Calculated properties

Task: estimate the LDA result for CoGe$_{4}$Pt$_{3}$ in Pm.
Answer: average DOS within approximately ±0.2 eV of the Fermi level 0.348 states/eV per atom